Simulation summary

## Rb3LiAg2BiSb (Pm)
HSE06 results
mixing energy relative to Rb₃LiAg₂Bi₂ and Rb₃LiAg₂Sb₂ in the Pm structure: 0.394 meV atom⁻¹